Formula	Symmetry	System	Theory	Remark	Result	expt.
PdCuIn4	I422	-	PBEsol+SOC	-	density of states within about 0.4 eV of the Fermi level 0.395 states/eV per atom	-
orthorhombic lanthanum thorium platinum silicide LaThPt4Si4	Cmmm	-	PBEsol	-	density 11.84 g/cm³; mean distance to the nearest neighbour 2.582 Å; lattice constant a 5.941 Å; lattice constant b 9.945 Å; lattice constant c 6.000 Å; mean distance from Th to its 16 nearest neighbours 3.233 Å	-
InGa3P3As	Cm	Si substituting for P (site 2 of 4), 1 in 12	HSE06	doubtful: it includes the strain energy of another functional's geometry	substitution energy 2.19 eV	-
tetragonal V-Al compound V4Al5(001) surface	I4/mmm	7.1 Å film	rev-vdW-DF2	-	calculated band gap 0.00 eV	-
trigonal As2 Ge2 Te5	P-3m1	Ge-site vanadium, 1 in 8	rVV10	-	net spin moment of the cell 3 μB; largest spin moment on one atom 2.514 μB	-
cubic ordered Sn0.5Si2.5N4	F-43m	-	LDA	doubtful: it includes the strain energy of another functional's geometry	energy of mixing from Si3N4 and Sn3N4 in the Fd-3m structure 55.68 meV/atom	-
BaIn2O4	Fd-3m	neutral O interstitial, 28-atom cell, from the pure elements	PBEsol	-	formation energy 0.41 eV	-
Pt3Ag4	R3	Mg substituting for Ag (site 1 of 2), 1 in 16	PBEsol	-	density of states within about 0.4 eV of the Fermi level 0.620 states/eV per atom	-
Hf6MnZn5	Immm	(001) surface, 13.7 Å film	PBEsol	-	work function 4.39 eV	-
tetragonal strontium copper oxide Sr5Cu2O8	I4/mmm	Sr-site Pb (site 2 of 2), 1 in 15	HSE06	-	substitution energy 4.24 eV	-
Sr-Pd-Ag compound Sr2PdAg	-	film, in (110) orientation,, about 13 Å thick, with Li for the outermost Ag	PBEsol	-	mean distance to the nearest neighbour 3.078 Å; height between the outermost atoms 11.11 Å; distance from a replaced site to the nearest atom of the rest of the film 3.172 Å	-
orthorhombic silicon diselenide	Ibam	Si-site Mg, 1 in 12	HSE06+D3(BJ)	-	calculated widest gap near the Fermi level 2.116 eV; calculated gap between filled and empty levels 0.148 eV; net spin moment of the cell 2 μB; largest spin moment on one atom 0.202 μB	undoped SiSe2 (phase not stated): band gap 2.4 eV
monoclinic InVO4	C2/m	Nb substituting for In (site 1 of 2), 25% Nb	HSE06	-	lattice constant a 10.34 Å; lattice constant b 9.328 Å; lattice constant c 7.060 Å; mean distance from the doped site to its 6 nearest neighbours 2.053 Å; change in volume per atom -0.744 %	-
RhBr3	C2/m	-	rVV10	-	hole mass (harmonic mean over directions) 1.707 m_e	-
tetragonal potassium copper hydride KCuH2	I-42d	neutral H vacancy defect, 32-atom cell	PBEsol	-	net spin moment of the cell 0.926 μB; largest spin moment on one atom 0.062 μB	-
SrZnSb2	P4/nmm	Ca substituting for Sr, 1 in 8	MACE-MPA-0 (machine-learned potential)	-	substitution energy 0.21 eV	-
trigonal P1 Pt4 Se31 Sn8 Ta4	P3m1	-	r²SCAN+rVV10	-	lattice constant a 7.434 Å; lattice constant c 24.04 Å	-
monoclinic Ba1 Co1 O8 Te2(100) surface	C2/m	8.5 Å film	r2SCAN	-	largest spin moment on one atom 1.921 μB	-
orthorhombic pentatantalum trisilicide	Fmmm	Ta-site Ag (11-fold site), 1 in 20	r2SCAN	-	lattice constant a 9.253 Å; lattice constant b 9.244 Å; lattice constant c 11.87 Å; mean distance from the doped site to its 11 nearest neighbours 2.890 Å; change in volume per atom 0.456 %	-
monoclinic Pd-Ag-Al compound Pd3Ag2Al	C2/m	-	r2SCAN	-	lattice constant a 4.181 Å; lattice constant b 12.52 Å; lattice constant c 7.066 Å	-
cubic V-Al-Sn compound V12Al3Sn	Fm-3	-	optB88-vdW	doubtful: it includes the strain energy of another functional's geometry	formation energy -0.11 eV per atom	-
Be4B	P4/nmm	Zn substituting for Be (11-fold site), 6.25% Zn	PBEsol	-	density of states within about 0.4 eV of the Fermi level 0.099 states/eV per atom	-
RhSn2	-	(101) film, about 11 Å thick, with Pb for the outermost Sn	PBEsol	-	mean distance to the nearest neighbour 2.701 Å; height between the outermost atoms 9.531 Å; distance from a replaced site to the nearest atom of the rest of the film 2.782 Å	-
cubic perovskite potassium tantalum oxide	-	-	LDA	-	shear modulus (Hill average) 139.5 GPa; Young's modulus (Hill average) 346.1 GPa; Poisson's ratio (Hill average) 0.241; longitudinal speed of sound in a polycrystal 7.514 km/s; transverse speed of sound in a polycrystal 4.392 km/s; elastic Debye temperature 628.0 K	shear modulus 124 GPa, Young's modulus 316 GPa, Poisson's ratio 0.27, Debye temperature 594 K (cubic perovskite, from elastic constants)
chalcopyrite ZnGeP2	I-42d	Se substituting for Ge, 10% Se	DD-r²SCANH	-	calculated widest gap near the Fermi level 1.152 eV; calculated gap between filled and empty levels 1.152 eV	undoped ZnGeP2 (chalcopyrite, I-42d): band gap 2.2 eV (298 K)
monoclinic As1 Ba2 O1 P1 Zn2(010) surface	Cm	6.1 Å film	PBEsol	-	ionization potential 3.71 eV	-
hexagonal Au1 C2 Nb4 Si1	P-6m2	neutral C vacancy defect, 32-atom cell, from the pure elements	r²SCAN-L	doubtful: it includes the strain energy of another functional's geometry	formation energy 2.43 eV	-
Bi3InSb2Te9	-	neutral Te vacancy (site 7 of 9) in a sheet, 30-atom cell	HISS	-	ionization potential 5.24 eV	-
cubic V-Ru-Co-Ga compound VRuCoGa	F-43m	vanadium-site Mo, 1 in 8	PBEsol	-	lattice constant a 5.850 Å; mean distance from the doped site to its 8 nearest neighbours 2.566 Å; change in volume per atom 0.950 %	-
Sn3PtS3Se5	P3m1	In substituting for Sn (site 2 of 3), 1 in 9	HSE06	doubtful: it includes the strain energy of another functional's geometry	substitution energy 0.54 eV	-
monoclinic B3 Ca4 La1 O10	Cm	O-site S (site 2 of 6), 5% S	HSE06	-	calculated widest gap near the Fermi level 5.724 eV; calculated gap between filled and empty levels 5.724 eV	-
monoclinic Ni-Zn compound Ni7Zn3(010) surface	C2/m	5.4 Å film	HSE06	doubtful	work function 4.09 eV	-